compound & system & functional & remark & result \\
\hline
clean (100) surface of TiN & tricarbonyl(cycloheptatriene)molybdenum adsorbed on a full inhibitor layer of pyridine (bound by pyridine → C5H4N* + ½ H2; 4.5 per nm²), slab cell with a surface area of 1.78 nm² & r²SCAN+rVV10 & its electronic state is in doubt & smallest separation between an O atom of the molecule and an H atom of an inhibitor 2.52 Å; precursor Mo height above the top non-hydrogen atom of the undisturbed layer 3.3 Å; sum of the Bader net atomic charges over the adsorbed molecule -0.28 e \\
amorphous SiO2 with a methylated surface, used as a model of SiOCH, having 2.8 Si-CH3 and 1.4 OH per square nanometer & reaction Ru(tmm)(CO)3 → Ru(tmm)(CO)2* + CO (Ru(tmm)(CO)3 = tricarbonyl(trimethylenemethane)ruthenium) at a full inhibitor layer of 1,3-diisopropylimidazol-2-ylidene (bound by IiPr + H* → C9H17N2*; 0.7 per nm²), 10 Pa gas pressure, 1.45 nm² cell & transition-state theory on HSE06-D3(BJ)//r²SCAN+rVV10 & not checked against measurements; from a constrained structure, not a true saddle; one patch of a glass that a learned potential made; the slab may have a lower form; with estimated vibrations & base-10 logarithm of the unimolecular rate constant from the adsorbed state in s⁻¹ at 250 °C -13.9 \\
Si(100)-(2×1):NH2,H (one pair per dimer, NH2 confined to one side of the dimer row) & reaction [C4H9S]* + HfCl4 → Cl* + [C4H9S]HfCl3 at a full inhibitor layer of butanethiol (bound by BuSH + NH2* → C4H9S* + NH3; 3.4 per nm²), less one molecule per cell,, slab cell with a surface area of 1.18 nm² & optB88-vdW//r²SCAN+rVV10 & not checked against measurements; an unconfirmed saddle & transition-state energy relative to the separated reactants -0.30 eV; energy barrier with respect to the adsorbed state 1.27 eV \\
non-crystalline HfO2 with 6.7 surface OH groups per square nanometer & reaction O-H* + Y(MeCp)3 → O-Y(MeCp)2* + MeCpH (Y(MeCp)3 = tris(methylcyclopentadienyl)yttrium) at a full inhibitor layer of butanethiol (bound by BuSH + OH* → C4H9S* + H2O; 3.3 per nm²), slab cell with a surface area of 1.19 nm² & HSE06-D3(BJ)//r²SCAN+rVV10 & not checked against measurements; a spectator ligand has slipped on or left its metal; a surface atom is drawn up, over an unknown barrier; an unconfirmed saddle; crowded by its periodic images; one patch of a glass that a learned potential made & energy barrier with respect to the adsorbed state 2.23 eV \\
non-crystalline Al2O3 with 7.2 surface OH groups per square nanometer & MoCl5 adsorbed on a full inhibitor layer of trimethoxy(phenyl)silane (bound by SiPh(OMe)3 + H* → SiC8H11O2* + CH4O; 1.8 per nm²), less one molecule per cell,, 10 Pa gas pressure, 1.11 nm² cell & transition-state theory on HSE06-D3(BJ)//r²SCAN+rVV10 & not checked against measurements; one patch of a glass that a learned potential made; the slab has a lower form; with estimated vibrations & lg θeq for molecular adsorption at 400 °C, with no reactions considered -0.8 \\
clean (110) surface of copper & tricarbonyl(trimethylenemethane)ruthenium adsorbed on a full inhibitor layer of (dimethylamino)trimethylsilane (bound by SiMe3(NMe2) → SiC5H14N* + ½ H2; 1.9 per nm²), 10 Pa gas pressure, 1.08 nm² cell & transition-state theory on rev-vdW-DF2//r²SCAN+rVV10 & not checked against measurements; with estimated vibrations & lg θeq for molecular adsorption at 250 °C, with no reactions considered -9.2 \\
Si0.5Ge0.5(100) with Si–Ge dimers each carrying OH on the Si and H on the Ge, the OH alternating sides along the row & reaction Mo(CO)6 → Mo(CO)5* + CO, 10 Pa gas pressure, 1.22 nm² cell & transition-state theory on optB88-vdW//r²SCAN+rVV10 & r2SCAN+rVV10 missed its lab check on sticking probabilities; one random arrangement of the alloy & Ea(from adsorbed state, 250 °C) in the Arrhenius rate law 1.23 eV; base-10 logarithm of the unimolecular rate constant from the adsorbed state in s⁻¹ at 250 °C 0.9; log10 of the backward rate constant (s⁻¹) at 250 °C 8.3; log10 of the reactive sticking coefficient at 250 °C -10.4 \\
bare Ru(0001) & reaction Cu(dmap)2 → Cu(dmap)* + dmap* (Cu(dmap)2 = bis(1-dimethylamino-2-propoxo)copper), 1.57 nm² cell, gas at 10 Pa & transition-state theory on r²SCAN+rVV10 & this method missed its lab check on sticking probabilities; a higher saddle may lie on the way; the adsorbed molecule has a nearly broken bond; the product can fall back, so it assumes a further step that takes 1 s; with estimated vibrations & log10 of the site-normalized net reaction rate in s⁻¹ at 150 °C, with competing channels neglected -0.9; log10 of the site-normalized net reaction rate in s⁻¹ at 250 °C, with competing channels neglected 1.6; log10 of the site-normalized net reaction rate in s⁻¹ at 350 °C, with competing channels neglected 1.8; log10 of the site-normalized net reaction rate in s⁻¹ at 450 °C, with competing channels neglected 1.4 \\
hexagonal-phase La2O3(0001) hydroxylated to 10.0 OH groups/nm² & reaction MoCl5 → MoCl4* + Cl* at a full inhibitor layer of aniline (bound by aniline + OH* → C6H6N* + H2O; 3.3 per nm²), less one molecule per cell,, slab cell with a surface area of 1.20 nm² & r²SCAN+rVV10 & not checked against measurements; a surface atom is drawn up, over an unknown barrier; from a constrained structure, not a true saddle; other bonds change too; the slab has a lower form; the surface has many forms, and lower ones may exist & transition-state energy relative to the separated reactants -2.89 eV; ΔE‡ shift of the TS level by the inhibitor (inhibited − uninhibited, best site on each) 1.30 eV \\
amorphous Si3N4 with 4.3 NH2 and 4.3 NH per nm², carrying the product of N-H* + Ru(cymene)(chd) → N-Ru(cymene)(chd·H)* & H2 adsorbed, 1.16 nm² cell & r²SCAN+rVV10 & not checked against measurements; one patch of a glass that a learned potential made; the reference surface relaxed to a lower form; the slab has a lower form & adsorption energy for molecular (undissociated) adsorption, negative if favorable -0.11 eV \\
model ruthenium native oxide, disordered RuO2 on Ru(0001), OH density 3.8 per nm² & reaction O-H* + Ru(EtCp)2 → O-Ru(EtCp)* + EtCpH (Ru(EtCp)2 = bis(ethylcyclopentadienyl)ruthenium), slab cell with a surface area of 1.57 nm² & rev-vdW-DF2//r²SCAN+rVV10 & not checked against measurements; its electronic state is in doubt; one patch of a glass that a learned potential made & reaction energy to the adsorbed products, relative to the separated reactants -0.34 eV; overall reaction energy, separated reactants to separated products 1.42 eV; ΔE_rxn (separated reactants → separated products, surface annealed) 0.96 eV; energy cost of desorbing the volatile by-product 1.77 eV \\
hydroxylated rutile SnO2(110), with 4.7 terminal OH and 4.7 bridging OH per nm² & MoOCl4 adsorbed, 1.29 nm² cell & transition-state theory on rev-vdW-DF2//r²SCAN+rVV10 & not checked against measurements; a lower, reacted state exists; includes a surface proton's move; sensitive to the slab's thickness & Arrhenius E_des for intact molecular desorption at 250 °C 0.85 eV; common logarithm of k_des in s⁻¹ for the molecularly adsorbed species leaving intact at 150 °C 7.2; common logarithm of k_des in s⁻¹ for the molecularly adsorbed species leaving intact at 250 °C 9.2; common logarithm of k_des in s⁻¹ for the molecularly adsorbed species leaving intact at 350 °C 10.5; common logarithm of k_des in s⁻¹ for the molecularly adsorbed species leaving intact at 450 °C 11.4 \\
clean (110) surface of tungsten & reaction Hf(NEtMe)4 → C12H31HfN4* + H* (by C-H scission; Hf(NEtMe)4 = tetrakis(ethylmethylamido)hafnium) at a full inhibitor layer of butanethiol (bound by BuSH → C4H9S* + ½ H2; 6.1 per nm²), less one molecule per cell,, slab cell with a surface area of 1.48 nm² & r²SCAN+rVV10 & the reference layer relaxed to a lower form & C–H distance of the forming or breaking bond in the activated complex 1.71 Å; H–W distance of the forming or breaking bond in the activated complex 2.15 Å; C–W distance of the forming or breaking bond in the activated complex 2.65 Å \\
bare cubic TaN(100), distorted & reaction Ta(NMe2)5 → Ta(NMe2)4* + NMe2* (Ta(NMe2)5 = pentakis(dimethylamido)tantalum) at a full inhibitor layer of acetic acid (bound by AcOH → C2H3O2* + ½ H2; 5.2 per nm²), less one molecule per cell,, 10 Pa gas pressure, 1.54 nm² cell & transition-state theory on r²SCAN+rVV10 & not checked against measurements; a product has no bond to the surface, and might desorb; from a constrained structure, not a true saddle; its electronic state is in doubt; the ideal slab's distortion is peculiar to this cell; with estimated vibrations & log10 of the backward rate constant (s⁻¹) at 250 °C -0.6 \\
H-terminated Ge(100)-(2×1), one H per surface dimer atom & reaction Ru(tmm)(CO)3 → Ru(tmm)(CO)2* + CO (Ru(tmm)(CO)3 = tricarbonyl(trimethylenemethane)ruthenium), slab cell with a surface area of 1.28 nm² & HSE06-D3(BJ)//r²SCAN+rVV10 & not checked against measurements & reaction energy to the adsorbed products, relative to the separated reactants 0.17 eV; overall reaction energy, separated reactants to separated products 0.30 eV; energy cost of desorbing the volatile by-product 0.13 eV \\
amorphous Ta2O5 with 4.7 OH per nm² & bis(cyclopentadienyl)dihydridomolybdenum adsorbed, 1.27 nm² cell & rev-vdW-DF2//r²SCAN+rVV10 & not checked against measurements; one patch of a glass that a learned potential made; the slab has a lower form & adsorption energy for molecular (undissociated) adsorption, negative if favorable -1.11 eV \\